Computed values

vdW-DF gives BaPtZn3 (I4mm) (remark: doubtful: it includes the strain energy of another functional's geometry) a formation energy per atom of -0.54 eV/atom.